optB88-vdW//rev-vdW-DF2 run on the reaction CH3CH2I* → CH2CH2I* + H* on Ru(0001) precovered with 1.3 dmpd per nm², 1.59 nm² cell, dmpd: 2,4-dimethylpentadienyl (remark: the same calculation in rev-vdW-DF2 missed its lab check on clean surfaces' barriers; the saddle is mainly another motion than the bond's breaking; a reactant or product has no intact minimum; further bonds break past the saddle) finished: activation energy from the adsorbed reactant = 0.20 eV
r²SCAN+rVV10//rev-vdW-DF2 run on surface reaction CCH2CHCCCHCHC_ads → CCH2CHCC_ads + CHCHC_ads over Ir(100) (remark: the same calculation in rev-vdW-DF2 missed its lab check) finished: activation energy from the adsorbed reactant = 1.87 eV
r²SCAN+rVV10//rev-vdW-DF2 run on the reaction Rh(acac)3* → Rh(CH3C(O)CHC(CH2)O)(acac)2* + H* on Rh(111) precovered with 11.4 Al per nm², 1.57 nm² cell, acac: acetylacetonate (remark: the same calculation in rev-vdW-DF2 missed its lab check on clean surfaces' barriers; the surface itself rearranges; the layer has a lower arrangement that the search missed; the search may have missed a lower arrangement of the layer; the slab's lower magnetic state isn't used) finished: activation energy from the adsorbed reactant = 0.88 eV
RPBE//rev-vdW-DF2 run on Si2H6* dissociation to 2 SiH3* on the Si-terminated (112) surface of tetragonal MoSi2 with 5.6 I adatoms per nm², 1.24 nm² cell (remark: the surface itself rearranges; the barrier may be far too high, as the path may not begin at the reactant's lowest pose; the layer rearranges into a higher form than its reference, and a lower one may exist; the search may have missed a lower arrangement of the layer; the reactant is unbound in this method, so this means little) finished: activation energy from the adsorbed reactant = 2.86 eV
rev-vdW-DF2 run on CNH* dissociation into NH* and C* on the Al-terminated Ni2Al3(10-11) surface (remark: this method missed its lab check) finished: activation energy from the adsorbed reactant = 1.01 eV
rev-vdW-DF2 run on reaction Cu(hfac)(cod)* → Cu(CF3C(O)CC(CF3)O)(cod)* + H* on Al-terminated θ-CuAl2(001) precovered with 3.8 CH3 per nm², 1.83 nm² cell, cod: 1,5-cyclooctadiene, hfac: hexafluoroacetylacetonate (remark: this method missed its lab check on clean surfaces' barriers; the surface itself rearranges; a bond is so stretched that an adsorbate may be little more than its pieces; an adsorbed state may be short-lived; it may split as it lands; the search may have missed a lower arrangement of the layer) finished: activation energy from the adsorbed reactant = 2.51 eV
rev-vdW-DF2 run on dissociation of adsorbed HCOOH into adsorbed CHOH and O on N(CH3)2-precovered Mo(110) (2.7 N(CH3)2 per nm²), 1.12 nm² cell (remark: this method missed its lab check on clean surfaces' barriers; the barrier may be too high, as the path starts above the reactants' lowest state) finished: activation energy from the adsorbed reactant = 0.34 eV, Ea of the reverse step, with the products adsorbed apart as the reference = 1.66 eV, change in transition-state energy from the clean surface, with both energies relative to the gas = 0.09 eV
r²SCAN+rVV10//rev-vdW-DF2 run on the reaction Ti(CH3)Cl3* → Ti(CH2)Cl3* + H* on Si-terminated C54-TiSi2(111) precovered with 17.6 H per nm², 1.36 nm² cell (remark: the same calculation in rev-vdW-DF2 missed its lab check on clean surfaces' barriers; the surface itself rearranges; the layer rearranges into a higher form than its reference, and a lower one may exist; it may split as it lands; the layer has a lower arrangement that the search missed; the search may have missed a lower arrangement of the layer; may include a further rebuilding of the surface) finished: activation energy from the adsorbed reactant = 1.54 eV
r²SCAN+rVV10//rev-vdW-DF2 run on SiCl3N(C(CH3)(NCH3))(CH3)* → Me-amd* + SiCl3* on the Co/Si-terminated CoSi2(110) surface, Me-amd: N,N'-dimethylacetamidinate (remark: the same calculation in rev-vdW-DF2 missed its lab check; a lower, chelated state may have been missed; the saddle is mainly another motion than the bond's breaking) finished: activation energy from the adsorbed reactant = 0.54 eV
optB88-vdW//rev-vdW-DF2 run on reaction Ni(tmeda)* → Ni* + tmeda* on Si-terminated NiSi2(111) precovered with 15.6 Ni per nm², 1.15 nm² cell, tmeda: tetramethylethylenediamine (remark: the same calculation in rev-vdW-DF2 missed its lab check on clean surfaces' barriers; the barrier may be too high, as the path starts above the reactants' lowest state; the saddle has no imaginary mode on a rigid slab; the program warned about an electronic state) finished: activation energy from the adsorbed reactant = 0.70 eV, Ea of the reverse step, with the products adsorbed apart as the reference = 0.73 eV, change in transition-state energy from the clean surface, with both energies relative to the gas = 0.54 eV
r²SCAN+rVV10//rev-vdW-DF2 run on C2H4_ads → 2 CH2_ads on HfSi(210) (Si termination, b < c < a) (remark: the same calculation in rev-vdW-DF2 missed its lab check) finished: activation energy from the adsorbed reactant = 1.30 eV, TS energy vs. gas-phase reactant = 0.41 eV